Calculated properties

Calculations on the reaction O-H* + Mo(NtBu)2(NMe2)2 → O-Mo(NtBu)2(NMe2)* + HNMe2 (Mo(NtBu)2(NMe2)2 = bis(tert-butylimido)bis(dimethylamido)molybdenum) on amorphous HfO2 with 6.7 OH/nm² (2.39 nm² of surface per supercell) with HSE06-D3(BJ)//r²SCAN+rVV10 (remark: not checked against measurements; one patch of a glass that a learned potential made) yield a reaction energy (from the separated reactants to the adsorbed products) of -2.45 eV, a reaction energy (from the separated reactants to the separated products) of -1.58 eV and a desorption energy of the gaseous product of 0.87 eV.